Q: What does N12 give for the zeta-C$_3$V$_4$(11$\bar{2}$0) surface (4.3 Å film)?
A: The N(E) within ~0.2 eV of E$_F$ is 0.765 states/eV per atom.

Task: estimate the HSEsol result for a (110) film of LaY4Au5 (about 10 Å thick, with Cu for the outermost Au).
Answer: N(E) within ~0.2 eV of E$_F$ 0.736 states/eV per atom

Q: What does r2SCAN+SOC give for the (010) surface of Sc5SeS5 [P-1] (5.5 Å film)?
A: The N(E) within ~0.2 eV of E$_F$ is 0.380 states/eV per atom.

Task: estimate the HSE06 result for the C$_4$CrHf$_2$Ti(0 1 0) surface [C2/m] (7.8 Å film).
Answer: N(E) within ~0.2 eV of E$_F$ 0.099 states/eV per atom, spin polarization P close to the Fermi level -32.98 % and max. atomic spin moment m$_s$ 2.088 μ_B

Q: What does r²SCAN give for the HfN$_4$NbZr$_2$(11$\bar{2}$0) surface [R3m] (7.9 Å film)?
A: The N(E) within ~0.2 eV of E$_F$ is 0.416 states/eV per atom.

Task: estimate the PBEsol result for TaNb2Mo5 [I4/mmm].
Answer: N(E) within ~0.2 eV of E$_F$ 0.529 states/eV per atom, Voigt–Reuss–Hill shear modulus 104.8 GPa, Hill-averaged Young's modulus 275.4 GPa, elastic constant C$_{11}$ 378.0 GPa, elastic constant C$_{12}$ 211.8 GPa and elastic constant C$_{13}$ 151.6 GPa

Task: estimate the LDA result for the Mg$_2$Rh$_2$Si(1 0 0) surface [P4/mbm] (12.1 Å film).
Answer: N(E) within ~0.2 eV of E$_F$ 0.563 states/eV per atom

Task: estimate the PBEsol result for the FeMnSi$_2$(1 0 0) surface [P2$_1$] (13.3 Å film).
Answer: N(E) within ~0.2 eV of E$_F$ 0.758 states/eV per atom, spin polarization P close to the Fermi level -38.81 % and max. atomic spin moment m$_s$ 2.567 μ_B